## the aqueous cleavage of the Si-O bond of Si(OH)F2-OSi(OH)3 (a cluster model of SiO2) by HF2⁻, 3 further explicit waters, etchant at 1 mol/L, associative path
LC-ωPBE-D3(BJ)/SMD//B3LYP-D4 results
remark: this method missed its lab check
ΔG‡(25 °C, largest rise from reactants or any earlier minimum): 48.8 kJ mol⁻¹
log10 of the Eyring rate constant per bond (s⁻¹) at 25 °C and 1 M etchant: 4.3

## attack of aqueous F⁻ that breaks the Ge–Ge bond of the SiGe cluster model GeH(SiH₃)₂-GeH₃, 3 more waters included explicitly, 1 mol dm⁻³ etchant, proceeds directly with no adduct
LC-ωPBE-D3(BJ)/SMD//B3LYP-D4 results
remark: this method missed its lab check; ωB97M-V's barriers for Ge and SiGe are far above those from measured etch rates
ΔG‡(25 °C, largest rise from reactants or any earlier minimum): 178.9 kJ mol⁻¹
log10 of the Eyring rate constant per bond (s⁻¹) at 25 °C and 1 M etchant: -18.5

## aqueous-phase reaction of HF plus HCl with the low-k SiCOH model cluster Si(OSiH₃)₂(CH₃)–OSiH₃ that breaks the Si–O bond, reactants plus 3 explicit H2O, preformed etchant complex conc. 1 M, associative mechanism, alt. to lowest path found
ωB97M-V/SMD//B3LYP-D4 results
remark: this method missed its lab check
ΔG‡(25 °C, largest rise from reactants or any earlier minimum): 81.3 kJ mol⁻¹

## aqueous-phase scission of the silicon–oxygen bond in Si(OH)₃-OSiH₃ (a molecular model for SiO₂) by H₂SO₄, 3 extra explicit H2O, [preassociated etchant] = 1 M, associative mechanism
ωB97M-V/SMD//B3LYP-D4 results
remark: this method missed its lab check
ΔG‡(25 °C, largest rise from reactants or any earlier minimum): 65.8 kJ mol⁻¹
log10(k_Eyring/s⁻¹) per bond at 25 °C with 1 mol/L pre-associated etchant: 1.3

## hydrolysis of the Ge–Sn bond in the GeSn cluster model GeF₃-SnH₃ by H2O in aqueous solution, microsolvated by 3 additional waters, in pure water, associative channel
r2SCAN-D4/SMD//B3LYP-D4 results
remark: this method missed its lab check
ΔG‡(25 °C, largest rise from reactants or any earlier minimum): 139.8 kJ mol⁻¹
log₁₀(k_TST/s⁻¹) per bond (pure H₂O, 25 °C): -11.7

## Si–Si bond rupture on H₂O attack in aqueous medium (silicon represented by the cluster SiH₂(OH)–SiF₃), microsolvated by 3 additional waters, in pure water, associative channel
ωB97M-V/C-PCM//B3LYP-D4 results
remark: this method missed its lab check
ΔG‡(25 °C, largest rise from reactants or any earlier minimum): 57.6 kJ mol⁻¹
log₁₀(k_TST/s⁻¹) per bond (pure H₂O, 25 °C): 2.7

## the aqueous cleavage of the Ga-O bond of GaF2(H2O)-OGa(OH)2(H2O) (a cluster model of Ga2O3) by H3PO4, 3 further explicit waters, etchant at 1 mol/L, a path on which the metal first binds the new group
LC-ωPBE-D3(BJ)/SMD//B3LYP-D4 results
remark: this method missed its lab check; the metal has fewer neighbors than in many solids, so may react far more easily than its film; the metal may hold too few waters; ωB97M-V's barriers on metals are below measured ones; forms with a further bridge, which can be much lower, were left out
ΔG‡(25 °C, largest rise from reactants or any earlier minimum): 40.9 kJ mol⁻¹
log10 of the Eyring rate constant per bond (s⁻¹) at 25 °C and 1 M etchant: 5.6

## F⁻-mediated hydrolysis of the Si–O linkage in the SiO₂ model compound Si(OH)₃-OSiH₃ under aqueous conditions, 3 additional explicit water molecules, 1 M etchant, associative mechanism
ωB97M-V/C-PCM//B3LYP-D4 results
remark: this method missed its lab check
ΔG‡(25 °C, largest rise from reactants or any earlier minimum): 65.9 kJ mol⁻¹
log10 of the Eyring rate constant per bond (s⁻¹) at 25 °C and 1 M etchant: 1.3

## aqueous cleavage of the Si-H bond of Si-H at a corner of a ten-atom cage cut from silicon and capped with H, as on a (111) face (a cluster model of silicon) by F⁻, 3 additional explicit water molecules, 1 M etchant, associative mechanism
ωB97M-V/C-PCM//B3LYP-D4 results
remark: this method missed its lab check
ΔG‡(25 °C, largest rise from reactants or any earlier minimum): 141.2 kJ mol⁻¹
log10 of the Eyring rate constant per bond (s⁻¹) at 25 °C and 1 M etchant: -11.9

## aqueous-phase scission of the germanium–oxygen bond in Ge(OH)₃-OGeH₃ (a molecular model for GeO₂) by H₂O₂ (whose oxygen–oxygen bond stays intact), 3 additional explicit water molecules, 1 M etchant, associative mechanism
r2SCAN-D4/SMD//B3LYP-D4 results
remark: this method missed its lab check
ΔG‡(25 °C, largest rise from reactants or any earlier minimum): 41.5 kJ mol⁻¹
log10 of the Eyring rate constant per bond (s⁻¹) at 25 °C and 1 M etchant: 5.5

## aqueous cleavage of the Si-Br bond of Si(SiH3)3-Br (a cluster model of silicon after a halogen's etch) by water (helped by NH4⁺), 3 additional explicit water molecules, 1 M etchant, associative mechanism
ωB97M-V/SMD//B3LYP-D4 results
remark: this method missed its lab check
ΔG‡(25 °C, largest rise from reactants or any earlier minimum): 35.1 kJ mol⁻¹
log10 of the Eyring rate constant per bond (s⁻¹) at 25 °C and 1 M etchant: 6.6
log_10 of the second-order transition-state theory rate constant per bond in M⁻¹ s⁻¹ (25 °C, dilute limit): 6.6

## aqueous-phase scission of the silicon–oxygen bond in Si(OSiH₃)₂(OH)-OSiH₃ (a molecular model for SiO₂) by NH₃, 3 additional explicit water molecules, 1 M etchant, associative mechanism
PBE0-D3(BJ)/SMD//B3LYP-D4 results
remark: this method missed its lab check
ΔG‡(25 °C, largest rise from reactants or any earlier minimum): 112.4 kJ mol⁻¹
log10 of the Eyring rate constant per bond (s⁻¹) at 25 °C and 1 M etchant: -6.9

## wet-etch reaction in which aqueous HF₂⁻ breaks the Si-Si bond of silicon modeled as a Si(OH)₃-SiH₃ cluster, explicit solvation by 6 further H2O, 1 mol dm⁻³ etchant, associative mechanism as an alternative to the lowest route found
LC-ωPBE-D3(BJ)/SMD//B3LYP-D4 results
remark: this method missed its lab check
ΔG‡(25 °C, largest rise from reactants or any earlier minimum): 82.3 kJ mol⁻¹

## the aqueous cleavage of the Hf-O bond of Hf(OH)3-OSi(OH)3 (a cluster model of a silicate of Hf) by H3PO4, 3 further explicit waters, etchant at 1 mol/L, a path on which the metal first binds the new group
r2SCAN-D4/SMD//B3LYP-D4 results
remark: this method missed its lab check; the metal has fewer neighbors than in many solids, so may react far more easily than its film; the metal may hold too few waters; ωB97M-V's barriers on metals are below measured ones; forms with a further bridge, which can be much lower, were left out
largest free energy barrier at 25 °C measured from the reactants or any preceding on- or off-pathway minimum: 54.5 kJ mol⁻¹
log10 of the Eyring rate constant per bond (s⁻¹) at 25 °C and 1 M etchant: 3.2

## reaction of the HF₂⁻ anion with Si(NH₂)₃–NHBH₂ (model compound for SiBN) that cleaves the Si–N linkage in water, 3 additional explicit water molecules, 1 M etchant, associative mechanism
PBE0-D3(BJ)/SMD//B3LYP-D4 results
remark: this method missed its lab check; probably overstates the barrier, as another protonated group would leave first; a lower path may exist; ωB97M-V's Si-N barriers are far below those from measured etch rates
ΔG‡(25 °C, largest rise from reactants or any earlier minimum): 91.7 kJ mol⁻¹
log10 of the Eyring rate constant per bond (s⁻¹) at 25 °C and 1 M etchant: -3.3

## Si nitride Si-N bond cleavage by HF + H₃O⁺ (Si(NHSiH₃)₂F-NHSiH₃ cluster, water as solvent), reactants plus 3 explicit H2O, preformed etchant complex conc. 1 M, associative mechanism, alt. to lowest path found
r2SCAN-D4/SMD//B3LYP-D4 results
remark: this method missed its lab check; ωB97M-V's Si-N barriers are far below those from measured etch rates
ΔG‡(25 °C, largest rise from reactants or any earlier minimum): 40.0 kJ mol⁻¹

## wet-etch step in which HF and H₃O⁺ in water jointly break the Ti-O bond of the TiO₂ cluster model Ti(OH)₂F-OTi(OH)₃, extra explicit H2O: 3, etchant: 1 mol/L, preassociated, pathway: metal binds incoming ligand first
ωB97M-V/SMD//B3LYP-D4 results
remark: this method missed its lab check; the metal has fewer neighbors than in many solids, so may react far more easily than its film; the metal may hold too few waters; ωB97M-V's barriers on metals are below measured ones; forms with a further bridge, which can be much lower, were left out
ΔG‡(25 °C, largest rise from reactants or any earlier minimum): 62.3 kJ mol⁻¹
log10(k_Eyring/s⁻¹) per bond at 25 °C with 1 mol/L pre-associated etchant: 1.9

## aqueous cleavage of the Si-O bond of Si(OH)3-OH by NH2OH (by its O), explicit solvation by 3 further H2O, 1 mol dm⁻³ etchant, associative mechanism as an alternative to the lowest route found
ωB97M-V/C-PCM//B3LYP-D4 results
remark: this method missed its lab check; a structure keeps a stray imaginary mode
ΔG‡(25 °C, largest rise from reactants or any earlier minimum): 76.9 kJ mol⁻¹

## solution-phase Si–Br scission by HF (halogen-etched silicon model cluster Si(SiH₃)₃–Br, water as solvent), 3 additional explicit water molecules, 1 M etchant, associative mechanism
r2SCAN-D4/SMD//B3LYP-D4 results
remark: this method missed its lab check; rough, as its top isn't a saddle
ΔG‡(25 °C, largest rise from reactants or any earlier minimum): 43.3 kJ mol⁻¹
log10 of the Eyring rate constant per bond (s⁻¹) at 25 °C and 1 M etchant: 5.2

## Ti–N bond cleavage in Ti(OH)₃-NHTi(OH)₃ (a cluster model of the oxidized titanium nitride surface) by F⁻ in aqueous solution, 1 M etchant, 3 more waters treated explicitly, bond from the metal to the incoming group forms first
ωB97M-V/C-PCM//B3LYP-D4 results
remark: this method missed its lab check; the metal has fewer neighbors than in many solids, so may react far more easily than its film; the metal may hold too few waters; ωB97M-V's barriers on metals are below measured ones; forms with a further bridge, which can be much lower, were left out
ΔG‡(25 °C, largest rise from reactants or any earlier minimum): 6.5 kJ mol⁻¹
log10 of the Eyring rate constant per bond (s⁻¹) at 25 °C and 1 M etchant: 11.6

## the aqueous cleavage of the Si-O bond of Si(CH3)3-OSi(OH)3 (a cluster model of a silylated oxide or low-k film) by NH2OH (by its O), 3 further explicit waters, etchant at 1 mol/L, direct path with no adduct
ωB97M-V/C-PCM//B3LYP-D4 results
remark: this method missed its lab check; a lower path may exist
ΔG‡(25 °C, largest rise from reactants or any earlier minimum): 145.4 kJ mol⁻¹
log10 of the Eyring rate constant per bond (s⁻¹) at 25 °C and 1 M etchant: -12.7

## Ge–H oxidation reaction between the germanium model cluster GeH(GeH₃)₂-H and H₂O₂ in water, +4 explicit H2O, 1 M etchant, 1-step oxidation
ωB97M-V/SMD//B3LYP-D4 results
remark: this method missed its lab check; B3LYP-D4 and ωB97M-V disagree, so the saddle may be misplaced; probably too high, as this functional overestimates saddles with a long O-O bond; ωB97M-V's barriers for Ge and SiGe are far above those from measured etch rates
ΔG‡(25 °C, largest rise from reactants or any earlier minimum): 157.9 kJ mol⁻¹
log10 of the Eyring rate constant per bond (s⁻¹) at 25 °C and 1 M etchant: -14.9
log_10 of the second-order transition-state theory rate constant per bond in M⁻¹ s⁻¹ (25 °C, dilute limit): -14.9

## aqueous cleavage of the Si-As bond of SiH2(OH)-AsH2 (a cluster model of arsenic-doped silicon) by F⁻, 3 additional explicit water molecules, 1 M etchant, associative mechanism
DLPNO-CCSD(T)/CBS//B3LYP-D4 plus ωB97M-V/SMD solvation results
remark: this method missed its lab check
ΔG‡(25 °C, largest rise from reactants or any earlier minimum): 50.7 kJ mol⁻¹
log10 of the Eyring rate constant per bond (s⁻¹) at 25 °C and 1 M etchant: 3.9

## hydrolysis of the Si–Ge bond in the SiGe cluster model Si(GeH₃)₂(OH)-GeH₃ by H2O in aqueous solution, microsolvated by 3 additional waters, in pure water, associative channel
ωB97M-V/C-PCM//B3LYP-D4 results
remark: this method missed its lab check; a lower path may exist; ωB97M-V's barriers for Ge and SiGe are far above those from measured etch rates
ΔG‡(25 °C, largest rise from reactants or any earlier minimum): 96.0 kJ mol⁻¹
log₁₀(k_TST/s⁻¹) per bond (pure H₂O, 25 °C): -4.0